First-principles data

HSE06 predicts that interstitial O atom in the vicinity of the a-HfO2/a-Al2O3 interface (1.5 Å into the amorphous Al2O3 from interface 1, bonded to 2 O at charge +2, bonded to 2 Al + 1 Hf at charge -2) (remark: one site in one model; the glass itself may hold the carrier; this method missed its lab check) has a +2/0 trap level above the valence band edge of amorphous HfO2 of 0.08 eV, an energy from the +2/0 transition level up to the amorphous HfO2 CBM of 5.47 eV, a +2/0 trap level above the valence band edge of amorphous Al2O3 of 0.17 eV and an energy from the +2/0 transition level up to the amorphous Al2O3 CBM of 5.27 eV.